Simulation summary

r²SCAN+SOC gives conduction-band electrons in cubic boron arsenide a Seebeck coefficient at 600 K (doping 1e+18 per cm³) of -607 μV/K, a Seebeck coefficient at 600 K (doping 1e+19 per cm³) of -409 μV/K, a Seebeck coefficient at 600 K (doping 1e+20 per cm³) of -219 μV/K and a Seebeck coefficient at 600 K (doping 1e+21 per cm³) of -77 μV/K.

r2SCAN gives monoclinic Ba6O12Ru2Zn in C2/m, No. 12 (evaluated at temperature T = 300 K) a frequency below which heat is carried in 100 nm grains (50%) of 57 cm-1 and a frequency below which heat is carried in 100 nm grains (90%) of 213 cm-1.

r²SCAN+rVV10 predicts that orthorhombic BaBi2MgSr in Cmc21, No. 36 has a mean on site force constant (Ba) of 46 N/m, a mean on site force constant (Sr) of 66 N/m, a mean on site force constant (Mg) of 59 N/m and a mean on site force constant (Bi) of 72 N/m.

r2SCAN gives tetragonal InLaMgZn2 in I-4m2, No. 119 a plasma energy of 4.5 eV, a root mean square Fermi speed of 0.62 ×10⁶ m/s, a coupling weighted logarithmic mean phonon energy of 12 meV, a coupling weighted root mean square phonon energy of 15 meV, a lambda times mean square phonon energy of 78 meV² and a phonon energy below which half of lambda lies of 12 meV.

r2SCAN predicts that Mg2InSbO6 in R3 (remark: signs depend on the cell's orientation) has a second-harmonic coefficient (d33) of -3.60 pm/V, a second-harmonic coefficient (d22) of 1.46 pm/V, a second-harmonic coefficient (d11) of 1.06 pm/V and a second-harmonic coefficient (d31) of -0.40 pm/V.

r2SCAN gives trigonal Ba2F6Mg in P-3m1, No. 164 (evaluated at temperature T = 300 K) a lattice thermal conductivity (a) of 2.1 W/(m K), a lattice thermal conductivity (b) of 2.1 W/(m K) and a lattice thermal conductivity (c) of 2.4 W/(m K).

r²SCAN+rVV10 predicts that CdI2-type SiS2 in P-3m1 (at 300 K) has a median speed (heat carriers along the worst direction) of 2.3 km/s and a median lifetime (heat carriers along the worst direction) of 58 ps.

r2SCAN gives KCuGaF6 in P21/c a mean phonon frequency (K) of 99 cm-1, a mean phonon frequency (Cu) of 203 cm-1, a mean phonon frequency (Ga) of 260 cm-1 and a mean phonon frequency (F) of 302 cm-1.